With DFT-PBEsol, we obtain for a neutral As vacancy (8-fold site) in RbK3Cu2As2 (Pm) (32-atom cell) (remark: doubtful) a M_tot per cell of 0.273 μ_B and a largest local magnetic moment (spin contribution) of 0.017 μ_B.